r2SCAN gives C-type Pm2O3 an upper limit of the phonon spectrum of 575 cm^-1, a highest longitudinal-optic mode frequency at the Brillouin zone centre of 575 cm^-1, an average phonon frequency of 287 cm^-1, a Debye temperature from the mean phonon frequency of 551 K, a largest frequency gap in the phonon band structure of 36 cm^-1 and a zero-point energy of 53.4 meV per atom. r2SCAN+rVV10 predicts that RbMnSb (rubidium manganese antimonide) (space group P4/nmm, tetragonal) (T/K = 300) has a phonon frequency at 50% of cumulative κ_lat (grain size 100 nm) of 50 cm^-1 and a phonon frequency at 90% of cumulative κ_lat (grain size 100 nm) of 91 cm^-1. r2SCAN predicts that the Ti-Fe-Al compound TiFeAl2 (space group F-43m, cubic) (T/K = 300) has a phonon frequency at 50% of cumulative κ_lat (grain size 100 nm) of 130 cm^-1 and a phonon frequency at 90% of cumulative κ_lat (grain size 100 nm) of 196 cm^-1. r2SCAN gives Ba2Zn2As2O (space group C2/m, monoclinic) a computed Eg^dir of 1.14 eV. HSE06 + spin-orbit coupling gives electrons in ScNbPt2Sn2 (space group Pmn21) a maximum power factor divided by relaxation time at 300 K of 7.6 ×10¹⁰ W/(m K² s), a maximum power factor divided by relaxation time at 600 K of 25 ×10¹⁰ W/(m K² s) and a maximum power factor divided by relaxation time at 900 K of 43 ×10¹⁰ W/(m K² s). r2SCAN + spin-orbit coupling gives holes in YInO3 (space group R-3c) a thermopower S with 1e+18 carriers/cm³ at 600 K of 793 μV/K, a thermopower S with 1e+19 carriers/cm³ at 600 K of 595 μV/K, a thermopower S with 1e+20 carriers/cm³ at 600 K of 396 μV/K and a thermopower S with 1e+21 carriers/cm³ at 600 K of 201 μV/K. r2SCAN gives Mg8B5N10I (space group Imma) (at 300 K) a phonon thermal conductivity of 8.4 W m-1 K-1, a monoisotopic lattice thermal conductivity of 8.6 W m-1 K-1, a κ_lat (grain size 100 nm) of 5.5 W m-1 K-1, a lattice component of thermal diffusivity of 4.5 mm²/s, a CV per unit volume of 1.87 MJ/(m³ K) and an anharmonic phonon linewidth as a percentage of phonon frequency (weighted by heat capacity) of 0.78. r2SCAN predicts that Ag2SiSe3 (space group Cmc21, orthorhombic) has an index of refraction for a-polarized light of 2.683, a refractive index for light polarized along the b axis of 2.733 and a refractive index nc (E ∥ c) of 2.851. r2SCAN + spin-orbit coupling predicts that p-type transport in Sr3SnTe4 (strontium tin telluride) (space group P4/mmm, tetragonal) (remark: The undoped crystal's own electrons and holes change the coefficient by 10 μV/K or more up to 10¹⁸ per cm³ at 900 K, and the second set's often at heavier doping and lower temperature too. Those values hang on the gap, and on giving electrons and holes the same relaxation time. r2SCAN usually makes a gap too narrow. HSE06 gives these bands a gap of 1.06 eV) has a maximum power factor divided by relaxation time at 300 K of 27 ×10¹⁰ W/(m K² s), a maximum power factor divided by relaxation time at 600 K of 42 ×10¹⁰ W/(m K² s) and a maximum power factor divided by relaxation time at 900 K of 54 ×10¹⁰ W/(m K² s). r2SCAN gives CuNbO3F (space group P-1, triclinic) a √⟨u²⟩ per Cartesian component for Cu at 0 K of 0.043 Å, a √⟨u²⟩ per Cartesian component for Nb at 0 K of 0.032 Å, a √⟨u²⟩ per Cartesian component for O at 0 K of 0.059 Å and a √⟨u²⟩ per Cartesian component for F at 0 K of 0.062 Å. r2SCAN predicts that ordered PtCd0.5Zn0.5 (space group P4/mmm, tetragonal) has a √⟨u²⟩ per Cartesian component for Pt at 0 K of 0.031 Å, a √⟨u²⟩ per Cartesian component for Cd at 0 K of 0.036 Å and a √⟨u²⟩ per Cartesian component for Zn at 0 K of 0.041 Å. r2SCAN gives monoclinic Ni4B3 (T/K = 300) (remark: metallic, and in good metals electrons carry most of the heat; the lattice part leaves out scattering by electrons, so may be too high) a κe at 300 K (Wiedemann–Franz, PBEsol) of 22 W m-1 K-1, a κ_lat (a axis) of 8.2 W m-1 K-1, a κ_lat (b axis) of 6.2 W m-1 K-1 and a κL,c of 5.5 W m-1 K-1. r2SCAN + spin-orbit coupling gives holes in Ba2Al2O5 (space group Imma) a thermopower S with 1e+18 carriers/cm³ at 600 K of 769 μV/K, a thermopower S with 1e+19 carriers/cm³ at 600 K of 570 μV/K, a thermopower S with 1e+20 carriers/cm³ at 600 K of 374 μV/K and a thermopower S with 1e+21 carriers/cm³ at 600 K of 189 μV/K. r2SCAN+U predicts that Mn2TiO4 (space group P4322) (at 600 K) has an a-axis κph within one 100 nm crystallite of 2.7 W m-1 K-1, a κL ∥ b (within one 100 nm grain) of 2.7 W m-1 K-1 and a lattice thermal conductivity along the c axis within a single 100 nm grain of 2.8 W m-1 K-1. HSE06 + spin-orbit coupling predicts that holes in Zn4Se3S (space group P-43m) has a thermopower S with 1e+18 carriers/cm³ at 600 K of 608 μV/K, a thermopower S with 1e+19 carriers/cm³ at 600 K of 411 μV/K, a thermopower S with 1e+20 carriers/cm³ at 600 K of 224 μV/K and a thermopower S with 1e+21 carriers/cm³ at 600 K of 93 μV/K. r2SCAN predicts that MgZnSi2As4 (space group I-4, tetragonal) has a magnesium phonon band centre of 261 cm^-1, a zinc phonon band centre of 140 cm^-1, a silicon phonon band centre of 337 cm^-1 and an arsenic phonon band centre of 175 cm^-1.